[RPBE//rev-vdW-DF2] reaction CH3* + O* → CH2* + OH* on the Rh(211) surface: barrier height from the separately adsorbed reactants = 1.44 eV
[optB88-vdW//rev-vdW-DF2] the reaction CCHCH2CO* + O* → CCHCHCO* + OH* on Ru(0001) (remark: the same calculation in rev-vdW-DF2 missed its lab check): barrier height from the separately adsorbed reactants = 1.31 eV
[optB88-vdW//rev-vdW-DF2] reaction Mo((CH3)3CN)2(N(CH3)2)2* + H* → Mo((CH3)3CN)2(N(CH3)2)* + HN(CH3)2* on Mo(111) (remark: the same calculation in rev-vdW-DF2 missed its lab check; only an estimate, as no saddle converged): barrier height from the separately adsorbed reactants = 0.08 eV
[r²SCAN+rVV10//rev-vdW-DF2] the reaction Ir(CH2CHCHCH2)(Cp)* + O* → Ir(CH2CHCCH2)(Cp)* + OH* on Ir(211) (remark: the same calculation in rev-vdW-DF2 missed its lab check; the barrier may be far too high, as the path may not begin at the reactant's lowest pose): barrier height from the separately adsorbed reactants = 2.57 eV
[r²SCAN+rVV10//rev-vdW-DF2] reaction Ni(CO)4* + O* → Ni(CO)3* + CO2* on the Ni(111) surface (remark: the same calculation in rev-vdW-DF2 missed its lab check; the barrier may be far too high, as the path may not begin at the reactant's lowest pose; only an estimate, as no saddle converged; a reactant or product has no intact minimum): barrier height from the separately adsorbed reactants = 1.06 eV
[optB88-vdW//rev-vdW-DF2] surface reaction Al(C2H5)3* + TaF5* ⟶ Al(C2H5)3F* + TaF4* on the Al-terminated Al3Ta(110) slab (remark: the same calculation in rev-vdW-DF2 missed its lab check; only an estimate, as no saddle converged; further bonds break past the saddle): barrier height from the separately adsorbed reactants = 0.12 eV
[r²SCAN+rVV10//rev-vdW-DF2] elementary reaction Ta(NH)F2* + H* → Ta(NH)F* + HF* on ε-TaN(10-11) with N termination (remark: the same calculation in rev-vdW-DF2 missed its lab check; freeing the products takes more than this barrier; only an estimate, as no saddle converged; a reactant or product has no intact minimum): barrier height from the separately adsorbed reactants = 3.17 eV
[optB88-vdW//rev-vdW-DF2] conversion of adsorbed TiF4 and adsorbed SiI3 into adsorbed TiF3 and adsorbed SiFI3 on Si-terminated C54-TiSi2(111) (remark: the same calculation in rev-vdW-DF2 missed its lab check; DFT didn't follow the whole path; further bonds break past the saddle): barrier height from the separately adsorbed reactants = 0.77 eV
[rev-vdW-DF2] the reaction Al(CH3)2* + TiF4* → Al(CH3)2F* + TiF3* on Al-terminated Al3Ti(110) (remark: this method missed its lab check; the saddle has no imaginary mode on a rigid slab): barrier height from the separately adsorbed reactants = 0.63 eV